First-principles data

| crystal | case | method | remark | highest occupied level of the slab's upper half (relative to vacuum) [eV] | lowest unoccupied level of the slab's upper half (relative to vacuum) [eV] |
|---|---|---|---|---|---|
| β-Si3N4(0001) with 6.0 NH2 and 6.0 NH per nm², after Br-for-NH2 exchange at 0.7 per nm² | 1.50 nm² cell | HSE06//r²SCAN+rVV10 | - | -5.31 | -0.72 |
| Si(110), with one H on each top Si atom, after adsorbing 0.8 HF per nm² | 1.25 nm² cell | HSE06//r²SCAN+rVV10 | a rebuilt layer, which a real surface needn't reach; r2SCAN+rVV10 missed its lab check on level shifts | -5.39 | -3.71 |
| AlN(10-10), with one OH on each top Al and one H on each top N, after replacing 1.1 OH per nm² by F | 0.93 nm² cell | HSE06//r²SCAN+rVV10 | the starting surface has a lower form | -7.76 | -1.90 |
| hydroxylated monoclinic HfO2(001) surface bearing 7.6 bridging OH/nm², after 7.6 OH/nm² were substituted by Br | 1.05 nm² cell | r²SCAN+rVV10 | - | -7.13 | -3.68 |
| previously adsorbate-free noncrystalline InGaZnO4 surface in which 12.0 oxygen atoms per nm² have been exchanged for sulfur | 1.16 nm² cell | r²SCAN+rVV10 | a rebuilt layer, which a real surface needn't reach; one patch of a glass that a learned potential made; the slab may be too thin | -6.75 | -4.11 |
| hydroxylated β-Ga2O3(010) (5.8 terminal and 5.8 bridging OH/nm²) after adsorption of 0.7 HF/nm² | 1.37 nm² cell | r²SCAN+rVV10 | - | -7.16 | -3.66 |
| HF-exposed hydroxylated wurtzite ZnO(0001) surface (initially 5.6 bridging OH per nm², 7.4 HF per nm² adsorbed) | 1.08 nm² cell | r²SCAN+rVV10 | a rebuilt layer, which a real surface needn't reach; the polar slab has an unscreened field | -6.07 | -4.34 |
| initially bare α-Al2O3(0001), after adsorbing 15.3 HCl per nm² | 1.37 nm² cell | HSE06//r²SCAN+rVV10 | a rebuilt layer, which a real surface needn't reach | -8.51 | -2.71 |
| hydroxylated bixbyite In2O3(111), with 3.4 bridging OH per nm² | 1.78 nm² cell | HSE06//r²SCAN+rVV10 | - | -6.43 | -3.70 |
| initially unpassivated InP(110) with fluorine adsorbed to an areal density of 10.9 atoms/nm² | 1.47 nm² cell | HSE06//r²SCAN+rVV10 | a rebuilt layer, which a real surface needn't reach; r2SCAN+rVV10 missed its lab check on level shifts | -6.91 | -4.62 |
| HBr-covered rutile TiO2(110) (0.9 HBr/nm², initially bare) | 1.15 nm² cell | HSE06//r²SCAN+rVV10 | sensitive to the slab's thickness | -8.22 | -4.96 |
| Si0.5Ge0.5(100)-(2×1), with one H on each dimer atom, after replacing 6.5 H per nm² by I | 1.23 nm² cell | r²SCAN+rVV10 | one random arrangement of the alloy; this method missed its lab check on level shifts | -5.56 | -4.38 |
| HCl-covered GaN(10-10) (2.0 HCl/nm², initially bare) | 0.99 nm² cell | r²SCAN+rVV10 | - | -6.73 | -4.61 |